crystal, case, method, remark, relative energy (rutile = 0) [meV per formula unit]
anatase TiO₂ with 4 Ti replaced by Sb and 1 Ti vacancy per 16 f.u., "lowest-energy config. found, stress σ = 0", HSE06 on r2SCAN+rVV10 geometries, the same calculation in r2SCAN+rVV10 missed its lab check; the rutile cell can't hold a distortion that may lower it; these methods wrongly put other TiO2 phases below rutile, 30.2